1. Rh interstitial in a-Nb2O5, charge q = +3, average of all cells: DFT-r2SCAN (remark: a learned potential made the glass) q_Bader(Rh) at the starting point of migration 1.42 e, total magnetization at the starting point of the migration path 0.0 Bohr magnetons, d_min(Rh–X), X = any atom, migration initial state 1.92 angstrom, network deformation energy of the glass in the initial configuration of the diffusion hop 4.17 eV
2. In-Ga-Zn oxide (amorphous, 1:3:2 metal atomic ratio), Ga atom (bonded to 4 O; 2.99 Å from the defect) at interstitial H (charge -1; as a hydroxyl; nearest metals Zn at 2.6 Å, Zn at 2.7 Å, Ga at 2.7 Å, In at 2.8 Å and Ga at 2.9 Å): DFT-r2SCAN (remark: such values missed their lab check; a learned potential made the glass; metals trap two of the electrons, and in HSE06 such forms are almost never as stable as charge +1) ⁷¹Ga quadrupolar coupling constant C_Q 13.7 MHz, quadrupole asymmetry parameter η 0.33
3. zircon-type hafnium orthosilicate, Ge(Hf) center, total spin moment of 1 μB in the -1 charge state and 0 μB in the -2 charge state: DFT-HSE06 (remark: one charge is never the lowest (negative U)) configuration-coordinate difference ΔQ between the q = -1 and q = -2 equilibrium geometries 3.13 amu^½ Å, maximum atomic displacement between charge states -1 and -2 0.24 angstrom
4. adatom of nitrogen on the NiAl(100) surface terminated by aluminum atoms, 7 N adatoms per cell (10.6 nm⁻²), the most weakly bound one in its preferred site while the rest remain adsorbed: rev-vdW-DF2 signed vertical distance of N above the clean slab's top atoms 0.62 angstrom, N–Al nearest-neighbour distance 1.85 angstrom, N–Ni nearest-neighbour distance 2.13 angstrom, shortest distance from this nitrogen atom to another nitrogen atom of the layer 2.98 angstrom, Bader net atomic charge Q(N) -2.14 e
5. non-crystalline SiCN hydrogenated to 21 at.% H (cell formula Si46N32C26H28), reaction Si-H + H2 → Si-H + H2 of one molecule with one Si-H bond, one site selected for low TS energy, d(Si–H) = 1.47 Å, attacked Si with 1 H, 2 N and 1 C neighbors, leaving H with 1 Si: r2SCAN on r2SCAN+rVV10 geometries (remark: barely checked against measurements; the glass is a bond-switching model; this glass's gap and easiest reactions may be those of defects; probably about 0.2 eV too low, to judge by coupled cluster on molecules; the highest of 2 saddles; the H passes by way of another atom) E_TS (vs. free gas + empty glass) 2.33 eV, E_TS − E(lowest state of the molecule beside the bond) 1.35 eV
6. aqueous cleavage of the Si-O bond of Si(OH)3-OAl(OH)3⁻ (a cluster model of a silicate of Al) by acid hydrolysis with H3O⁺, 3 additional explicit water molecules, 1 M etchant, associative mechanism: r2SCAN-D4/SMD//B3LYP-D4 (remark: this method missed its lab check; includes the metal's uptake of water; the metal may hold too few waters; forms with a further bridge, which can be much lower, were left out) free energy of the adduct intermediate relative to the isolated reactants at 25 °C 40.9 kJ/mol, relative Gibbs energy of TS2 at 25 °C (Si-O cleavage and 2 H transfers, separated reactants set to zero) 49.1 kJ/mol, relative free energy of the product complex (PC) at 25 °C, with the sum of the isolated reactants set to zero -6.8 kJ/mol
7. GeH4 adsorbed on Ge(100)-(2×1) with one OH and one H per dimer, all OH on the same side of the row, molecularly adsorbed at 0.78 per nm²: r2SCAN+rVV10 adsorption-induced deformation energy of the surface 0.02 eV, E_def(adsorbate) 0.00 eV, ΔE_int of the deformed adsorbate and slab -0.31 eV, nonlocal dispersion contribution to the adsorption energy -0.17 eV, change in zero-point energy upon adsorption 0.04 eV, harmonic wavenumber of the highest-frequency adsorbate mode 2183 cm^-1
8. HfO2 on Ge(001), Ge atom (bonded to 3 Ge at 2.50 to 2.54 Å; 0.0 Å from the defect's centre; 0.2 Å into the Ge from the interface) at a Ge dangling bond (backed by three Ge) (charge -1; 0.2 Å into the Ge from the interface) in a stack: r2SCAN ΔSCF on HSE06 geometries (remark: atoms' shifts narrowly missed their lab check; one small model of the interface; includes a wider rearrangement of the stack) Ge 2p CLS vs. the average BE inside defect-free Ge -1.17 eV